DFT results

With r2SCAN molecular dynamics, we obtain for one impact of a neutral 30 eV Ar atom on (0001) plane of graphite (0° off-normal, 0 K slab, initial line of flight 0.08 and 1.36 Å from two C atoms of the top layer, depth z positive into the slab from the outermost host atom) (remark: one trajectory, not a mean) a shortest projectile–atom distance in the 69 fs snapshot of 2.01 angstrom, a shortest projectile–atom distance in the 82.2 fs snapshot of 2.53 angstrom and a shortest projectile–atom distance in the 93.3 fs snapshot of 3.40 angstrom.
With r2SCAN molecular dynamics, we obtain for one impact of a neutral 15 eV He atom on bare W(100) surface (0° off-normal, 0 K slab, initial line of flight 1.16 and 1.63 Å from two W atoms of the top layer, depth z positive into the slab from the outermost host atom) (remark: one trajectory, not a mean) a shortest projectile–atom distance in the 58.7 fs snapshot of 3.67 angstrom.
With r2SCAN molecular dynamics, we obtain for one impact of a neutral 5 eV H atom on bare (100) face of Si with tilted dimers in p(2×2) periodicity (incidence: normal, aim offset: 0.1 Å from the highest Si, impact parameters: 0.10 Å (Si, top) and 1.82 Å (Si, 1.4 Å below top), slab: 0 K, depth origin: highest host atom (negative = above)) (remark: one trajectory, not a mean) a shortest projectile–atom distance in the 10.5 fs snapshot of 2.02 angstrom, a shortest projectile–atom distance in the 12.5 fs snapshot of 2.69 angstrom and a shortest projectile–atom distance in the 14.7 fs snapshot of 3.38 angstrom.
Calculations on one impact of a neutral 14.3 eV Xe atom on bare Pt(111) surface (θ<sub>i</sub> = 45° from the normal, impact parameters b<sub>1</sub> = 1.63 Å and b<sub>2</sub> = 1.95 Å (both top-layer Pt), T<sub>s</sub> = 0 K, depth = 0 at the topmost host atom, negative above) with r2SCAN molecular dynamics (remark: one trajectory, not a mean) yield a shortest projectile–atom distance in the 1.3 fs snapshot of 4.43 angstrom, a shortest projectile–atom distance in the 16.5 fs snapshot of 3.92 angstrom, a shortest projectile–atom distance in the 30.6 fs snapshot of 3.50 angstrom, a shortest projectile–atom distance in the 44.7 fs snapshot of 3.16 angstrom, a shortest projectile–atom distance in the 59 fs snapshot of 2.93 angstrom and a shortest projectile–atom distance in the 73.5 fs snapshot of 2.54 angstrom.
With r2SCAN molecular dynamics, we obtain for one impact of a neutral 15 eV Ar atom on adsorbate-free monoclinic HfO<sub>2</sub>(-111) (incident along the normal, aimed at a point 0.1 Å from the highest atom, which is O, on a line that passes 0.10 Å from O at the top and 1.82 Å from Hf 0.9 Å below the top, slab at 0 K, depths below the host's highest atom, negative above it) (remark: one trajectory, not a mean) a shortest projectile–atom distance in the 1.3 fs snapshot of 3.34 angstrom, a shortest projectile–atom distance in the 8.9 fs snapshot of 2.69 angstrom, a shortest projectile–atom distance in the 16.7 fs snapshot of 2.08 angstrom, a shortest projectile–atom distance in the 25.8 fs snapshot of 1.74 angstrom, a shortest projectile–atom distance in the 28.1 fs snapshot of 1.78 angstrom and a shortest projectile–atom distance in the 66.8 fs snapshot of 2.42 angstrom.
With r2SCAN molecular dynamics, we obtain for one impact of a neutral 5 eV H atom on rearranged form of amorphous SiO2 with F (normally incident, aimed 0.56 Å from F at depth 1.4 Å and 0.92 Å from Si at depth 2.3 Å, substrate temperature 0 K, depths relative to the highest substrate atom, negative above it) (remark: one trajectory, not a mean; a learned potential made the glass) a shortest projectile–atom distance in the 13 fs snapshot of 1.77 angstrom, a shortest projectile–atom distance in the 15.3 fs snapshot of 2.28 angstrom, a shortest projectile–atom distance in the 22 fs snapshot of 2.16 angstrom, a shortest projectile–atom distance in the 29.2 fs snapshot of 1.43 angstrom, a shortest projectile–atom distance in the 37.5 fs snapshot of 0.93 angstrom and a shortest projectile–atom distance in the 46.2 fs snapshot of 2.67 angstrom.
With r2SCAN molecular dynamics, we obtain for one impact of a neutral 35 eV Ar atom on bare Cu(111) surface (0° off-normal, 0 K slab, initial line of flight 0.71 and 1.90 Å from two Cu atoms of the top layer, depth z positive into the slab from the outermost host atom) (remark: one trajectory, not a mean) a shortest projectile–atom distance in the 29.8 fs snapshot of 1.69 angstrom, a shortest projectile–atom distance in the 43 fs snapshot of 1.79 angstrom, a shortest projectile–atom distance in the 69 fs snapshot of 2.78 angstrom, a shortest projectile–atom distance in the 81.4 fs snapshot of 3.06 angstrom, a shortest projectile–atom distance in the 93.6 fs snapshot of 3.45 angstrom and a shortest projectile–atom distance in the 118 fs snapshot of 4.42 angstrom.